Computed values

Calculations on the point defect Sb_Al in AlIn3Sb4 (P-43m) with r²SCAN+rVV10 with HSE06 band edges yield a ZPL position for electron capture by a center of charge +2 of 0.55 eV, a dFC (electron capture, initial charge state +2) of 0.10 eV, an average phonon energy for electron capture in charge state +2 of 17 meV, a HR factor S, lower limit (e⁻ capture, charge state +2) of 6.2, a classical barrier for nonradiative electron capture in the +2 charge state of 0.47 eV and a peak emission energy Eem for electron capture at charge +2 (if radiative) of 0.44 eV.

Experiment gives Lu2O3 (Ia-3) a density of 9.41 g/cm³ (cubic, 298 K). With r2SCAN meta-GGA, we obtain for lutetium(III) oxide (Lu2O3) (Ia-3) an energy above hull (E_hull) of 0.0 meV atom⁻¹, a cohesive energy of 7.30 eV/atom and a D_calc of 9.51 g/cm3.

With r2SCAN meta-GGA, we obtain for the (11-20) surface plane of heazlewoodite (nickel subsulphide) (top layer Ni, then 2 Ni) a vacuum work function of 4.45 eV.

Calculations on the (110) surface plane of silicon dioxide (SiO2) (I-43m) (top layer a half-occupied layer of O, then 2 Si) with r2SCAN meta-GGA yield an outward relaxation of surface O atoms relative to the slab center of 0.14 angstrom.